First-principles data

Q: What does ωB97M-V/C-PCM//B3LYP-D4 give for the aqueous cleavage of the Si-N bond of Si(OH)3-NHSiH3 (a cluster model of silicon nitride) by NH3 (3 further explicit waters, etchant at 1 mol/L, associative path) (remark: this method missed its lab check)?
A: The Gibbs energy of the reactant complex relative to the separated reactants (25 °C) is 8.6 kJ/mol, the Gibbs energy of the first transition state relative to the separated reactants (Si-O forms and H transfer, 25 °C) is 63.2 kJ/mol, the Gibbs energy of the first intermediate relative to the separated reactants (adduct, 25 °C) is 55.8 kJ/mol, the Gibbs energy of the second transition state relative to the separated reactants (H transfer, 25 °C) is 70.0 kJ/mol, the Gibbs energy of the second intermediate relative to the separated reactants (adduct, 25 °C) is 32.0 kJ/mol and the Gibbs energy of the third transition state relative to the separated reactants (Si-N forms, 25 °C) is 86.3 kJ/mol.

Task: estimate the ωB97M-V/C-PCM//B3LYP-D4 result for the aqueous cleavage of the Si-Ge bond of Si(GeH3)2(OH)-GeH3 (a cluster model of SiGe) by water (3 further explicit waters, in pure water, associative path) (remark: this method missed its lab check).
Answer: Gibbs energy of the reactant complex relative to the separated reactants (25 °C) 18.9 kJ/mol, Gibbs energy of the first intermediate relative to the separated reactants (adduct, 25 °C) 87.3 kJ/mol, Gibbs energy of the second transition state relative to the separated reactants (H transfer, 25 °C) 95.8 kJ/mol, Gibbs energy of the second intermediate relative to the separated reactants (adduct, 25 °C) 91.2 kJ/mol, Gibbs energy of the third transition state relative to the separated reactants (Si-Ge breaks and H transfer, 25 °C) 96.0 kJ/mol and Gibbs energy of the third intermediate relative to the separated reactants (with the bond broken and a new group on the center, 25 °C) 78.7 kJ/mol

Q: What does r2SCAN-D4/SMD//B3LYP-D4 give for Y–O bond cleavage in Y(OH)2(H2O)-OY(OH)2(H2O) (a cluster model of Y2O3) by H2O2 in aqueous solution with the reagent's O–O bond left intact (3 added explicit waters, c(etchant) = 1 mol/L, via initial addition of the new group to the metal) (remark: this method missed its lab check; includes the metal's uptake of water; the metal may hold too few waters; forms with a further bridge, which can be much lower, were left out)?
A: The Gibbs energy of the reactant complex relative to the separated reactants (25 °C) is -59.6 kJ/mol, the Gibbs energy of the first transition state relative to the separated reactants (Y-O forms, 25 °C) is -46.8 kJ/mol, the Gibbs energy of the first intermediate relative to the separated reactants (with the bond whole and a new group other than water on the metal, 25 °C) is -49.9 kJ/mol, the Gibbs energy of the second transition state relative to the separated reactants (2 H transfers, 25 °C) is -45.3 kJ/mol, the Gibbs energy of the second intermediate relative to the separated reactants (with the bond whole and a new group other than water on the metal, 25 °C) is -87.8 kJ/mol and the Gibbs energy of the third transition state relative to the separated reactants (Y-O breaks, 25 °C) is -41.9 kJ/mol.

Q: What does PBE0-D3(BJ)/SMD//B3LYP-D4 give for the aqueous cleavage of the Si-O bond of Si(OSi(OH)3)2F-OSi(OH)3 (a cluster model of SiO2) by water (helped by H3PO4) (explicit solvation by 3 further H2O, 1 mol dm⁻³ etchant, by an associative mechanism) (remark: this method missed its lab check)?
A: The Gibbs energy of the reactant complex relative to the separated reactants (25 °C) is -0.5 kJ/mol, the Gibbs energy of the first intermediate relative to the separated reactants (adduct, 25 °C) is 51.4 kJ/mol, the Gibbs energy of the second intermediate relative to the separated reactants (adduct, 25 °C) is 64.9 kJ/mol, the Gibbs energy of the third intermediate relative to the separated reactants (adduct, 25 °C) is 58.8 kJ/mol, the Gibbs energy of the fourth transition state relative to the separated reactants (Si-O breaks, 25 °C) is 58.6 kJ/mol and the Gibbs energy of the product complex relative to the separated reactants (25 °C) is 27.0 kJ/mol.

Q: What does LC-ωPBE-D3(BJ)/SMD//B3LYP-D4 give for Ge–Si bond oxidation in Ge(SiH3)3-SiH3 (SiGe model cluster) by aqueous HO2⁻ (3 additional explicit water molecules, 1 M etchant, stepwise oxidation) (remark: this method missed its lab check)?
A: The Gibbs energy of the reactant complex relative to the separated reactants (25 °C) is 26.9 kJ/mol, the Gibbs energy of the first intermediate relative to the separated reactants (with the bond whole, 25 °C) is 23.7 kJ/mol, the Gibbs energy of the second intermediate relative to the separated reactants (with the bond broken and nothing in its place, 25 °C) is 24.0 kJ/mol, the Gibbs energy of the third transition state relative to the separated reactants (Ge-O forms and O-O breaks, 25 °C) is 69.1 kJ/mol and the Gibbs energy of the product complex relative to the separated reactants (25 °C) is -390.3 kJ/mol.

Q: What does r2SCAN-D4/SMD//B3LYP-D4 give for the Si etch reaction in which HF(aq) and H3O⁺(aq) cleave the Si-Si bond of the model cluster Si(SiH3)F2-SiH3 (reactants plus 3 explicit H2O, preformed etchant complex conc. 1 M, associative mechanism) (remark: this method missed its lab check)?
A: The Gibbs energy of the reactant complex relative to the separated reactants (25 °C) is 25.8 kJ/mol, the Gibbs energy of the first transition state relative to the separated reactants (Si-F forms and H transfer, 25 °C) is 46.0 kJ/mol, the Gibbs energy of the intermediate relative to the separated reactants (adduct, 25 °C) is 41.9 kJ/mol, the Gibbs energy of the second transition state relative to the separated reactants (Si-Si breaks and H transfer, 25 °C) is 107.7 kJ/mol and the Gibbs energy of the product complex relative to the separated reactants (25 °C) is -88.4 kJ/mol.

Task: estimate the ωB97M-V/C-PCM//B3LYP-D4 result for the aqueous oxidation of the Ge-Si bond of Ge(SiH3)2F-SiH3 (a cluster model of SiGe) by HO2⁻ (3 further explicit waters, etchant at 1 mol/L, multistep oxidation) (remark: this method missed its lab check).
Answer: Gibbs energy of the reactant complex relative to the separated reactants (25 °C) 6.9 kJ/mol, Gibbs energy of the first intermediate relative to the separated reactants (with the bond whole, 25 °C) -24.2 kJ/mol, Gibbs energy of the second transition state relative to the separated reactants (Ge-Si breaks, 25 °C) 3.4 kJ/mol, Gibbs energy of the second intermediate relative to the separated reactants (with the bond broken and nothing in its place, 25 °C) -28.8 kJ/mol, Gibbs energy of the third transition state relative to the separated reactants (Ge-O forms and O-O breaks, 25 °C) 4.8 kJ/mol and Gibbs energy of the product complex relative to the separated reactants (25 °C) -468.1 kJ/mol

Q: What does ωB97M-V/C-PCM//B3LYP-D4 give for OH⁻-mediated Si–O bond scission in [Si(OH)3–OB(OH)3]⁻ (borosilicate glass cluster model) in water (explicit solvation by 3 further H2O, 1 mol dm⁻³ etchant, by an associative mechanism) (remark: this method missed its lab check; continuum solvation is poor at so high a charge)?
A: The Gibbs energy of the reactant complex relative to the separated reactants (25 °C) is -3.0 kJ/mol, the Gibbs energy of the first transition state relative to the separated reactants (Si-O forms, 25 °C) is 55.4 kJ/mol, the Gibbs energy of the intermediate relative to the separated reactants (adduct, 25 °C) is 37.8 kJ/mol, the Gibbs energy of the second transition state relative to the separated reactants (Si-O breaks and H transfer, 25 °C) is 50.1 kJ/mol and the Gibbs energy of the product complex relative to the separated reactants (25 °C) is 5.9 kJ/mol.

Q: What does DLPNO-CCSD(T)/CBS//B3LYP-D4 plus ωB97M-V/SMD solvation give for germanium–hydrogen bond scission in Ge(OH)3-H on reaction with OH⁻ under aqueous conditions (explicit solvation by 3 further H2O, 1 mol dm⁻³ etchant, by an associative mechanism) (remark: this method missed its lab check)?
A: The Gibbs energy of the reactant complex relative to the separated reactants (25 °C) is 4.1 kJ/mol, the Gibbs energy of the first transition state relative to the separated reactants (Ge-O forms and H transfer, 25 °C) is 39.5 kJ/mol, the Gibbs energy of the first intermediate relative to the separated reactants (adduct, 25 °C) is 16.0 kJ/mol, the Gibbs energy of the second transition state relative to the separated reactants (Ge-H breaks, 25 °C) is 104.0 kJ/mol, the Gibbs energy of the second intermediate relative to the separated reactants (with the bond broken and a new group on the center, 25 °C) is 90.3 kJ/mol and the Gibbs energy of the third transition state relative to the separated reactants (H transfer, 25 °C) is 89.6 kJ/mol.

Q: What does ωB97M-V/SMD//B3LYP-D4 give for the aqueous cleavage of the In-O bond of [In(OH)3-OSi(OH)3]⁻ (a cluster model of a silicate of In) by H2O2 (keeping its O-O bond) (3 further explicit waters, etchant at 1 mol/L, a path on which the metal first binds the new group) (remark: this method missed its lab check; includes the metal's uptake of water; the metal may hold too few waters; forms with a further bridge, which can be much lower, were left out)?
A: The Gibbs energy of the reactant complex relative to the separated reactants (25 °C) is -5.4 kJ/mol, the Gibbs energy of the first transition state relative to the separated reactants (In-O forms, 25 °C) is 4.0 kJ/mol, the Gibbs energy of the first intermediate relative to the separated reactants (with the bond whole and a new group other than water on the metal, 25 °C) is 1.1 kJ/mol, the Gibbs energy of the second transition state relative to the separated reactants (2 H transfers, 25 °C) is 33.2 kJ/mol, the Gibbs energy of the second intermediate relative to the separated reactants (with the bond whole and a new group other than water on the metal, 25 °C) is 22.3 kJ/mol and the Gibbs energy of the third transition state relative to the separated reactants (In-O breaks, 25 °C) is 28.3 kJ/mol.

Q: What does ωB97M-V/C-PCM//B3LYP-D4 give for the hydrolysis of the B–F bond in [B(OH)F2–F]⁻ by H2O in aqueous solution (3 further explicit waters, in pure water, dissociative path) (remark: this method missed its lab check)?
A: The Gibbs energy of the reactant complex relative to the separated reactants (25 °C) is 12.5 kJ/mol, the Gibbs energy of the intermediate relative to the separated reactants (with the bond broken and nothing in its place, 25 °C) is 84.4 kJ/mol and the Gibbs energy of the product complex relative to the separated reactants (25 °C) is 33.1 kJ/mol.

Task: estimate the r2SCAN-D4/SMD//B3LYP-D4 result for the aqueous cleavage of the Si-H bond of SiH(GeH3)F-H (a cluster model of SiGe) by F⁻ (3 further explicit waters, etchant at 1 mol/L, associative path) (remark: this method missed its lab check).
Answer: Gibbs energy of the reactant complex relative to the separated reactants (25 °C) 38.0 kJ/mol, Gibbs energy of the intermediate relative to the separated reactants (adduct, 25 °C) 0.9 kJ/mol, Gibbs energy of the second transition state relative to the separated reactants (Si-O forms, Si-H breaks and 2 H transfers, 25 °C) 76.0 kJ/mol and Gibbs energy of the product complex relative to the separated reactants (25 °C) -86.2 kJ/mol

Q: What does r2SCAN-D4/SMD//B3LYP-D4 give for the aqueous cleavage of the B-O bond of B(OH)2-OSi(OH)3 (a cluster model of borosilicate glass) by water (helped by F⁻) (3 further explicit waters, etchant at 1 mol/L, associative path) (remark: this method missed its lab check)?
A: The Gibbs energy of the reactant complex relative to the separated reactants (25 °C) is -5.2 kJ/mol, the Gibbs energy of the first transition state relative to the separated reactants (B-O forms, 25 °C) is 18.4 kJ/mol, the Gibbs energy of the first intermediate relative to the separated reactants (adduct, 25 °C) is 12.9 kJ/mol, the Gibbs energy of the second transition state relative to the separated reactants (H transfer, 25 °C) is 14.0 kJ/mol, the Gibbs energy of the second intermediate relative to the separated reactants (adduct, 25 °C) is 12.6 kJ/mol and the Gibbs energy of the third transition state relative to the separated reactants (B-O breaks and H transfer, 25 °C) is 30.7 kJ/mol.

Q: What does ωB97M-V/C-PCM//B3LYP-D4 give for the Si-N bond-breaking step in wet etching of hydrogen-rich nitride or polysilazane by water alone (cluster model SiH3-NHSiH3) (model with 3 extra explicit waters, reacting associatively in pure water) (remark: this method missed its lab check)?
A: The Gibbs energy of the reactant complex relative to the separated reactants (25 °C) is 28.7 kJ/mol, the Gibbs energy of the first transition state relative to the separated reactants (Si-O forms and 4 H transfers, 25 °C) is 102.5 kJ/mol, the Gibbs energy of the first intermediate relative to the separated reactants (adduct, 25 °C) is 7.4 kJ/mol, the Gibbs energy of the second transition state relative to the separated reactants (Si-O forms, 25 °C) is 90.9 kJ/mol, the Gibbs energy of the second intermediate relative to the separated reactants (adduct, 25 °C) is 74.3 kJ/mol and the Gibbs energy of the product complex relative to the separated reactants (25 °C) is -0.6 kJ/mol.

Task: estimate the PBE0-D3(BJ)/SMD//B3LYP-D4 result for the aqueous cleavage of the Si-B bond of SiH2(OH)-BH3⁻ (a cluster model of boron-doped silicon) by water (adduct-free direct route in pure H₂O, 3 explicit waters in addition to the reactants) (remark: this method missed its lab check).
Answer: Gibbs energy of the reactant complex relative to the separated reactants (25 °C) 11.4 kJ/mol, Gibbs energy of the first transition state relative to the separated reactants (H transfer, 25 °C) 129.8 kJ/mol, Gibbs energy of the intermediate relative to the separated reactants (with the bond whole, 25 °C) 46.6 kJ/mol, Gibbs energy of the second transition state relative to the separated reactants (Si-O forms and Si-B breaks, 25 °C) 60.4 kJ/mol and Gibbs energy of the product complex relative to the separated reactants (25 °C) -71.4 kJ/mol

Task: estimate the PBE0-D3(BJ)/SMD//B3LYP-D4 result for Ge-Ge bond cleavage in GeH2(OH)-GeH3 (a cluster model of germanium) by HF2⁻ in aqueous solution (3 more waters included explicitly, 1 mol dm⁻³ etchant, proceeds directly with no adduct) (remark: this method missed its lab check).
Answer: Gibbs energy of the reactant complex relative to the separated reactants (25 °C) 20.7 kJ/mol, Gibbs energy of the intermediate relative to the separated reactants (with the bond broken and a new group on the center, 25 °C) 118.6 kJ/mol, Gibbs energy of the second transition state relative to the separated reactants (H transfer, 25 °C) 122.4 kJ/mol and Gibbs energy of the product complex relative to the separated reactants (25 °C) 21.7 kJ/mol

Task: estimate the r2SCAN-D4/SMD//B3LYP-D4 result for the aqueous oxidation of the Si-H bond of Si-H at a corner of a ten-atom cage cut from silicon and capped with H, as on a (111) face (a cluster model of silicon) by H2O2 (3 further explicit waters, etchant at 1 mol/L, multistep oxidation) (remark: this method missed its lab check).
Answer: Gibbs energy of the reactant complex relative to the separated reactants (25 °C) 28.2 kJ/mol, Gibbs energy of the intermediate relative to the separated reactants (adduct, 25 °C) 90.0 kJ/mol, Gibbs energy of the second transition state relative to the separated reactants (H-O forms, Si-H breaks and O-O breaks, 25 °C) 102.8 kJ/mol and Gibbs energy of the product complex relative to the separated reactants (25 °C) -379.8 kJ/mol

Q: What does PBE0-D3(BJ)/SMD//B3LYP-D4 give for the aqueous cleavage of the Ge-Ge bond of Ge(OGeH3)3-GeH3 (a cluster model of germanium under its native oxide) by OH⁻ (3 further explicit waters, etchant at 1 mol/L, associative path) (remark: this method missed its lab check)?
A: The Gibbs energy of the reactant complex relative to the separated reactants (25 °C) is 31.4 kJ/mol, the Gibbs energy of the first transition state relative to the separated reactants (Ge-O forms, 25 °C) is 55.3 kJ/mol, the Gibbs energy of the first intermediate relative to the separated reactants (adduct, 25 °C) is 26.2 kJ/mol, the Gibbs energy of the second transition state relative to the separated reactants (Ge-Ge breaks, 25 °C) is 78.4 kJ/mol, the Gibbs energy of the second intermediate relative to the separated reactants (with the bond broken and a new group on the center, 25 °C) is 59.9 kJ/mol and the Gibbs energy of the third transition state relative to the separated reactants (H transfer, 25 °C) is 74.1 kJ/mol.

Q: What does ωB97M-V/SMD//B3LYP-D4 give for the aqueous cleavage of the In-O bond of In(OH)2(H2O)-OZn(OH)(H2O)2 (a cluster model of an oxide of In, Ga, Zn or Sn, such as IGZO or ITO) by OH⁻ (1 M etchant, +3 explicit H2O, hydrolytic cleavage) (remark: this method missed its lab check; includes the metal's uptake of water; the metal may hold too few waters; forms with a further bridge, which can be much lower, were left out)?
A: The Gibbs energy of the reactant complex relative to the separated reactants (25 °C) is -38.2 kJ/mol, the Gibbs energy of the transition state relative to the separated reactants (In-O breaks, 25 °C) is 0.5 kJ/mol and the Gibbs energy of the product complex relative to the separated reactants (25 °C) is -20.4 kJ/mol.

Q: What does PBE0-D3(BJ)/SMD//B3LYP-D4 give for the aqueous cleavage of the Si-O bond of Si(OH)3-OH by HF (1 further explicit water, etchant at 1 mol/L, associative path) (remark: this method missed its lab check)?
A: The Gibbs energy of the reactant complex relative to the separated reactants (25 °C) is 18.3 kJ/mol, the Gibbs energy of the first transition state relative to the separated reactants (Si-F forms and 2 H transfers, 25 °C) is 81.1 kJ/mol, the Gibbs energy of the intermediate relative to the separated reactants (adduct, 25 °C) is 24.0 kJ/mol, the Gibbs energy of the second transition state relative to the separated reactants (Si-O breaks, 25 °C) is 24.9 kJ/mol and the Gibbs energy of the product complex relative to the separated reactants (25 °C) is -10.0 kJ/mol.

Task: estimate the DLPNO-CCSD(T)/CBS//B3LYP-D4 plus ωB97M-V/SMD solvation result for the wet-etch step in which H3PO4 in water breaks the Si-O bond of the SiO2 cluster model Si(OH)3-OSiH3 (explicit solvation by 3 further H2O, 1 mol dm⁻³ etchant, by an associative mechanism) (remark: this method missed its lab check).
Answer: Gibbs energy of the reactant complex relative to the separated reactants (25 °C) 34.7 kJ/mol, Gibbs energy of the first transition state relative to the separated reactants (Si-O forms, 25 °C) 56.8 kJ/mol, Gibbs energy of the first intermediate relative to the separated reactants (adduct, 25 °C) 54.5 kJ/mol, Gibbs energy of the second intermediate relative to the separated reactants (adduct, 25 °C) 77.1 kJ/mol and Gibbs energy of the product complex relative to the separated reactants (25 °C) 37.8 kJ/mol

Task: estimate the ωB97M-V/SMD//B3LYP-D4 result for the aqueous hydrolysis of the silicon model compound SiH2(OH)-Si(OH)3 at the Si-Si bond (model with 3 extra explicit waters, reacting associatively in pure water) (remark: this method missed its lab check).
Answer: Gibbs energy of the reactant complex relative to the separated reactants (25 °C) 4.8 kJ/mol, Gibbs energy of the first transition state relative to the separated reactants (Si-O forms and H transfer, 25 °C) 94.3 kJ/mol, Gibbs energy of the first intermediate relative to the separated reactants (adduct, 25 °C) 91.9 kJ/mol, Gibbs energy of the second transition state relative to the separated reactants (Si-Si breaks, 25 °C) 109.1 kJ/mol, Gibbs energy of the second intermediate relative to the separated reactants (with the bond broken and a new group on the center, 25 °C) 71.1 kJ/mol and Gibbs energy of the third transition state relative to the separated reactants (3 H transfers, 25 °C) 83.5 kJ/mol

Q: What does ωB97M-V/SMD//B3LYP-D4 give for oxidative attack by peroxyacetic acid on the Si–H bond of SiH3-H in aqueous medium (3 additional explicit water molecules, 1 M etchant, single-step oxidation) (remark: this method missed its lab check)?
A: The Gibbs energy of the reactant complex relative to the separated reactants (25 °C) is 22.3 kJ/mol, the Gibbs energy of the transition state relative to the separated reactants (Si-O forms, H-O forms, Si-H breaks, O-O breaks and H transfer, 25 °C) is 136.9 kJ/mol and the Gibbs energy of the product complex relative to the separated reactants (25 °C) is -398.4 kJ/mol.

Q: What does DLPNO-CCSD(T)/CBS//B3LYP-D4 plus ωB97M-V/SMD solvation give for the aqueous-phase reaction Si(SiH3)F2-SiH3 + HF in the presence of HCl (Si–Si cleavage, Si cluster model) (reactants plus 3 explicit H2O, preformed etchant complex conc. 1 M, associative mechanism) (remark: this method missed its lab check)?
A: The Gibbs energy of the reactant complex relative to the separated reactants (25 °C) is 23.9 kJ/mol, the Gibbs energy of the first transition state relative to the separated reactants (Si-F forms and H transfer, 25 °C) is 48.1 kJ/mol, the Gibbs energy of the intermediate relative to the separated reactants (adduct, 25 °C) is 42.4 kJ/mol, the Gibbs energy of the second transition state relative to the separated reactants (Si-Si breaks and H transfer, 25 °C) is 112.8 kJ/mol and the Gibbs energy of the product complex relative to the separated reactants (25 °C) is -102.8 kJ/mol.

Q: What does DLPNO-CCSD(T)/CBS//B3LYP-D4 plus ωB97M-V/SMD solvation give for the Si etch reaction in which HO2⁻(aq) cleaves the Si-Si bond of the model cluster SiH(SiH3)2-SiH3 and retains its own O-O bond (explicit solvation by 3 further H2O, 1 mol dm⁻³ etchant, by an associative mechanism) (remark: this method missed its lab check)?
A: The Gibbs energy of the reactant complex relative to the separated reactants (25 °C) is 29.5 kJ/mol, the Gibbs energy of the first transition state relative to the separated reactants (Si-O forms, 25 °C) is 41.1 kJ/mol, the Gibbs energy of the intermediate relative to the separated reactants (adduct, 25 °C) is 31.8 kJ/mol, the Gibbs energy of the second transition state relative to the separated reactants (Si-Si breaks and H transfer, 25 °C) is 91.1 kJ/mol and the Gibbs energy of the product complex relative to the separated reactants (25 °C) is -34.2 kJ/mol.

Q: What does ωB97M-V/SMD//B3LYP-D4 give for H3PO4 attack on cyclic SiF2O(SiH2O)2 (a molecular model of strained SiO2) in aqueous solution with cleavage of the Si–O bond at SiF2-O (explicit solvation by 3 further H2O, 1 mol dm⁻³ etchant, by an associative mechanism) (remark: this method missed its lab check)?
A: The Gibbs energy of the reactant complex relative to the separated reactants (25 °C) is 23.9 kJ/mol, the Gibbs energy of the first intermediate relative to the separated reactants (adduct, 25 °C) is 37.4 kJ/mol, the Gibbs energy of the second transition state relative to the separated reactants (H transfer, 25 °C) is 46.4 kJ/mol, the Gibbs energy of the second intermediate relative to the separated reactants (adduct, 25 °C) is 45.2 kJ/mol, the Gibbs energy of the third transition state relative to the separated reactants (Si-O breaks, 25 °C) is 47.7 kJ/mol and the Gibbs energy of the product complex relative to the separated reactants (25 °C) is 15.4 kJ/mol.

Q: What does ωB97M-V/C-PCM//B3LYP-D4 give for the aqueous cleavage of the Si-Ge bond of Si(OSiH3)2(GeH3)-GeH3 (a cluster model of SiGe under its native oxide) by F⁻ (explicit solvation by 3 further H2O, 1 mol dm⁻³ etchant, by an associative mechanism) (remark: this method missed its lab check)?
A: The Gibbs energy of the reactant complex relative to the separated reactants (25 °C) is 50.3 kJ/mol, the Gibbs energy of the first intermediate relative to the separated reactants (adduct, 25 °C) is 16.6 kJ/mol, the Gibbs energy of the second transition state relative to the separated reactants (Si-Ge breaks, 25 °C) is 31.1 kJ/mol, the Gibbs energy of the second intermediate relative to the separated reactants (with the bond broken and a new group on the center, 25 °C) is 13.8 kJ/mol, the Gibbs energy of the third intermediate relative to the separated reactants (with the bond broken and a new group on the center, 25 °C) is 24.3 kJ/mol and the Gibbs energy of the product complex relative to the separated reactants (25 °C) is -82.0 kJ/mol.

Q: What does LC-ωPBE-D3(BJ)/SMD//B3LYP-D4 give for the aqueous reaction of the HF2⁻ anion with Zn(OH)(H2O)2-OIn(OH)2(H2O) (a model cluster for oxides of In, Ga, Zn or Sn, including IGZO and ITO) that breaks the Zn-O bond (3 added explicit waters, c(etchant) = 1 mol/L, via initial addition of the new group to the metal) (remark: this method missed its lab check; includes the metal's uptake of water; the metal may hold too few waters; forms with a further bridge, which can be much lower, were left out)?
A: The Gibbs energy of the reactant complex relative to the separated reactants (25 °C) is -15.1 kJ/mol, the Gibbs energy of the first transition state relative to the separated reactants (Zn-F forms, 25 °C) is 14.2 kJ/mol, the Gibbs energy of the first intermediate relative to the separated reactants (with the bond whole and a new group other than water on the metal, 25 °C) is -30.1 kJ/mol, the Gibbs energy of the second transition state relative to the separated reactants (Zn-F forms, 25 °C) is -13.0 kJ/mol, the Gibbs energy of the second intermediate relative to the separated reactants (with the bond whole and a new group other than water on the metal, 25 °C) is -23.6 kJ/mol and the Gibbs energy of the third transition state relative to the separated reactants (Zn-O breaks, 25 °C) is 8.9 kJ/mol.

Task: estimate the r2SCAN-D4/SMD//B3LYP-D4 result for the aqueous cleavage of the Si-O bond of SiF3-OSi(OH)3 (a cluster model of SiO2) by HF with H3PO4 (3 further explicit waters, etchant at 1 mol/L, its parts already together, associative path) (remark: this method missed its lab check).
Answer: Gibbs energy of the reactant complex relative to the separated reactants (25 °C) 12.3 kJ/mol, Gibbs energy of the first transition state relative to the separated reactants (Si-F forms and H transfer, 25 °C) 19.7 kJ/mol, Gibbs energy of the first intermediate relative to the separated reactants (adduct, 25 °C) -2.7 kJ/mol, Gibbs energy of the second transition state relative to the separated reactants (Si-O forms, 25 °C) 21.9 kJ/mol, Gibbs energy of the second intermediate relative to the separated reactants (adduct, 25 °C) 9.1 kJ/mol and Gibbs energy of the third intermediate relative to the separated reactants (adduct, 25 °C) 5.4 kJ/mol

Q: What does PBE0-D3(BJ)/SMD//B3LYP-D4 give for the wet-etch step in which HF in water breaks the Si-N bond of the SiCN cluster model Si(CH3)3-NHSiH3 (explicit solvation by 3 further H2O, 1 mol dm⁻³ etchant, by an associative mechanism) (remark: this method missed its lab check)?
A: The Gibbs energy of the reactant complex relative to the separated reactants (25 °C) is 16.4 kJ/mol, the Gibbs energy of the first transition state relative to the separated reactants (Si-F forms, 25 °C) is 48.3 kJ/mol, the Gibbs energy of the intermediate relative to the separated reactants (adduct, 25 °C) is 12.7 kJ/mol, the Gibbs energy of the second transition state relative to the separated reactants (Si-N breaks, 25 °C) is 14.0 kJ/mol and the Gibbs energy of the product complex relative to the separated reactants (25 °C) is -23.8 kJ/mol.

Q: What does LC-ωPBE-D3(BJ)/SMD//B3LYP-D4 give for Si–Si bond rupture in aqueous medium with OH⁻ as the etching species (silicon represented by the cluster SiH2(OH)–SiH2SiH3) (explicit solvation by 3 further H2O, 1 mol dm⁻³ etchant, by an associative mechanism) (remark: this method missed its lab check)?
A: The Gibbs energy of the reactant complex relative to the separated reactants (25 °C) is -11.3 kJ/mol, the Gibbs energy of the first transition state relative to the separated reactants (Si-O forms, 25 °C) is 38.8 kJ/mol, the Gibbs energy of the first intermediate relative to the separated reactants (adduct, 25 °C) is 18.0 kJ/mol, the Gibbs energy of the second intermediate relative to the separated reactants (with the bond broken and a new group on the center, 25 °C) is 2.3 kJ/mol, the Gibbs energy of the third transition state relative to the separated reactants (H transfer, 25 °C) is 7.4 kJ/mol and the Gibbs energy of the product complex relative to the separated reactants (25 °C) is -91.1 kJ/mol.

Task: estimate the r2SCAN-D4/SMD//B3LYP-D4 result for the aqueous oxidation of the Ge-Ge bond of GeH2(GeH3)-GeH3 (a cluster model of germanium) by H2O2 with NH3 (concerted oxidation pathway, 3 extra explicit waters, 1 mol L⁻¹ pre-associated etchant) (remark: this method missed its lab check).
Answer: Gibbs energy of the reactant complex relative to the separated reactants (25 °C) 24.4 kJ/mol, Gibbs energy of the transition state relative to the separated reactants (2 Ge-O bonds form, Ge-Ge breaks and O-O breaks, 25 °C) 103.5 kJ/mol and Gibbs energy of the product complex relative to the separated reactants (25 °C) -309.1 kJ/mol